Simulation summary

Formula; Space group; System; Theory; Remark; Result
TiRhAu; C2/c; -; PET-OMat-S (machine-learned potential); -; lowest q = 0 optical phonon frequency ν_opt (minus sign if imaginary) 63.77 1/cm
CaAgSn; C2; -; PBEsol; -; "DOS within ~0.4 eV of EF 0.331 states/eV per atom; maximum zone-centre vibrational frequency of the computational cell 200.1 1/cm"
Y4AsP2Se; P2/m; (001) plane strained biaxially by +0.75%; PBEsol; -; "DOS within ~0.2 eV of EF 0.211 states/eV per atom; total energy per atom referenced to zero strain 1.246 meV atom⁻¹; direction-averaged in-plane stress σip (positive for tension) 1.169 GPa"
FrRb3Se2; P-4m2; -; r2SCAN+rVV10; -; calculated band-gap energy 1.76 eV
InS3; P1; -; r2SCAN+D3(BJ); -; calculated band-gap energy 1.33 eV
Mg2ZrGeN4; Pmn21; -; r2SCAN; without LO-TO splitting; highest optical phonon frequency at Γ 757 1/cm
HfTiN; Cmmm; -; r2SCAN; -; "DOS within ~0.4 eV of EF 0.439 states/eV per atom; maximum zone-centre vibrational frequency of the computational cell 597.8 1/cm; E_mix (ref. Ti2N and Hf2N, both P42/mnm) 10.18 meV atom⁻¹"
AuSbO4; I-4; -; HLE16; -; calculated smallest valence-to-conduction band gap at the same k-point 2.033 eV
W3RuN4; P3m1; -; vdW-DF2; doubtful: it includes the strain energy of another functional's geometry; E_form -0.08 eV atom⁻¹
cubic BAs; F-43m; [110], [001] shear strain component = +2.25%; PET-OMat-S (machine-learned potential); -; "total energy per atom referenced to zero strain 2.931 meV atom⁻¹; shear stress τ 3.023 GPa"
In2Ga2PSbAsN; Pm; -; PBEsol; -; "Voigt–Reuss–Hill shear modulus 28.13 GPa; isotropic Young's modulus in the Voigt–Reuss–Hill (VRH) scheme 74.17 GPa; maximum zone-centre vibrational frequency of the computational cell 491.5 1/cm; E_mix (ref. In2Ga2PSbAs2 and In2Ga2PSbN2, both Pm) 41.42 meV atom⁻¹; Poisson's ratio (Voigt–Reuss–Hill average) 0.318; Vickers hardness (empirical model) 4.247 GPa"
MoSi2-type Cr2Al; -; -2% uniaxial strain parallel to [100]; PBEsol; -; volume per atom 12.1 Å^3/atom